| Crystal | Symmetry | System | Method | Remark | Result |
|---|---|---|---|---|---|
| Ag3Au3In2 | C2 | - | TM | doubtful: it includes the strain energy of another functional's geometry | energy of formation -0.1 eV/atom |
| Cr3Si-type Nb3Rh | - | - | optB88-vdW | - | density of states within about 0.4 eV of the Fermi level 0.971 states/eV per atom |
| VOF (001) | P4_12_12, #92 | 4.6 Å thick | r2SCAN meta-GGA | - | surface energy 1.7 J/m2 |
| AgCuIn2Te4 (silver copper indium telluride) | I-42m, #121 | (100) surface, 12.6 Å thick | HSE06 hybrid DFT | - | calculated band gap 0.9 eV |
| La2Pd3InSi4 (lanthanum palladium indium silicide) | P-4m2, #115 | - | DFT (PBEsol) | - | density of states within about 0.4 eV of the Fermi level 0.332 states/eV per atom |
| Cs2TaBr6 (cesium tantalum bromide) | P-3m1, #164 | - | WC | - | lowest optical phonon at the zone centre (negative if imaginary) 42.63 cm⁻¹ |
| Hf3Ta2NbN6 (hafnium tantalum niobium nitride) | P3m1, #156 | neutral vacant Hf site (VHf) (site 2 of 3), cell size N_atoms = 48 | r2SCAN meta-GGA | - | density of states within about 0.4 eV of the Fermi level 0.285 states/eV per atom |
| Y3Sc2 | C2/c | (001) surface, 4.1 Å film | DFT (PBEsol) | - | density of states within about 0.2 eV of the Fermi level 2.424 states/eV per atom |
| Mn2ZnC (manganese zinc carbide) | R-3m, #166 | P substitutional on C (PC), substitution level 1/7 | DFT (PBEsol) | - | substitution energy 0.8 eV |
| Rb2In2As2O | C2/m | - | r2SCAN meta-GGA | - | density 4.834 g/cm³; mean distance to the nearest neighbour 2.544 Å; lattice constant a 13.08 Å; lattice constant b 4.305 Å; lattice constant c 8.069 Å; β of the conventional cell 121.1 ° |
| VPd3 | Pm-3m | In substituting for V, 1 in 8 | HSE06 hybrid DFT | doubtful: it includes the strain energy of another functional's geometry | substitution energy -1.3 eV |
| BaVNiP2 | I-4m2 | - | MACE-MPA-0 (machine-learned potential) | - | volume 20 Å³/atom |
| Nd2CN2O2 | P-3m1, #164 | - | DFT (PBEsol) | - | net moment 0.9 μB/atom |
| Sr3Pt4Ge2 (strontium platinum germanide) | C2/m, #12 | La substitutional on Sr (LaSr) (12-fold site), substitution level 1/9 | mBEEF | - | density of states within about 0.4 eV of the Fermi level 0.409 states/eV per atom |
| VIr4Ga3 | C2/m | Cd substituting for Ga (next to 8 Ir and 4 V), 1 in 12 | PET-OMat-S (machine-learned potential) | - | substitution energy 1.5 eV |
| Hf2VCN2 | P3m1 | (11-20) surface, 6.3 Å film | PBEsol+DMFT | - | largest lasting moment of a d shell in the paramagnet 0.309 μB; largest instantaneous moment of a d shell 1.802 μB; mass enhancement of the quasiparticles 1.188 |
| BaMgPdZn | R3m | Ca substituting for Mg, 1 in 8 | r2SCAN meta-GGA | - | lattice constant a 4.682 Å; lattice constant c 17.05 Å; mean distance from the doped site to its 6 nearest neighbours 2.881 Å; change in volume per atom 1.849 % |
| YbMgGe (ytterbium magnesium germanide) | Pnma, #62 | (100) surface, 10.8 Å thick | r2SCAN meta-GGA | 4f levels left out | electron affinity 2.0 eV |
| double perovskite Ba2MoNiO6 | - | neutral antisite Mo on the Ni sublattice (MoNi), cell size N_atoms = 40 | DFT (PBEsol) | not the ground state | calculated widest gap near the Fermi level 0.261 eV; calculated gap between filled and empty levels 0.000 eV |
| Mn2FeCo | I4/mmm | - | DFT (PBEsol) | doubtful | energy of formation 0.0 eV/atom |
| MnP-type MoAs | - | - | r2SCAN meta-GGA | - | energy of formation -0.3 eV/atom |
| In3AlP3As | Cm, #8 | neutral antisite In on the Al sublattice (InAl) (next to 3 As and 1 P), cell size N_atoms = 32 | HSE06 hybrid DFT | - | calculated widest gap near the Fermi level 1.602 eV; calculated gap between filled and empty levels 1.602 eV |
| TiPdNiSn intermetallic | F-43m, #216 | neutral vacant Pd site (VPd), cell size N_atoms = 32 | DFT-LDA | - | density of states within about 0.4 eV of the Fermi level 0.707 states/eV per atom |
| WTiSiGe3 | C2, #5 | - | LDA (VWN) | - | density of states within about 0.4 eV of the Fermi level 0.406 states/eV per atom |
| Au4CuGa2 intermetallic | Pbam, #55 | - | DFT (PBEsol) | - | density of states within about 0.4 eV of the Fermi level 0.300 states/eV per atom |
| Rb2PuCl6 (rubidium plutonium chloride) | P-3m1, #164 | - | r2SCAN meta-GGA | - | net moment 0.4 μB/atom |
| La4PtSeS2 | P2/m, #10 | P substitutional on S (PS) (site 1 of 2), substitution level 1/8 | vdW-DF-C09 | doubtful: it includes the strain energy of another functional's geometry | substitution energy 1.7 eV |
| Si4C | C2, #5 | Bi substitutional on Si (BiSi) (site 4 of 5), substitution level 1/32 | DFT (PBEsol) | - | substitution energy 2.3 eV |
| Ge5Si5C2 | P1, #1 | - | GFN1-xTB (tight binding) | - | density of states within about 0.4 eV of the Fermi level 0.165 states/eV per atom |
| MgHfPt2Sb2 (magnesium hafnium platinum antimonide) | Fdd2, #43 | neutral vacant Hf site (VHf), pure-element reservoirs, 24-atom supercell | r2SCAN+rVV10 | - | defect formation energy 3.5 eV |
| CdHgZn2Te4 (cadmium mercury zinc telluride) | Cm, #8 | - | mBEEF | - | calculated band gap 0.7 eV |
| PdCoGe (palladium cobalt germanide) | P-62m, #189 | - | r2SCAN meta-GGA | not the ground state; doubtful: the cell's symmetry or starting geometry may have kept it from a lower structure | density of states within about 0.4 eV of the Fermi level 0.498 states/eV per atom; spin polarisation near the Fermi level -52.82 %; largest spin moment on one atom 1.544 μB |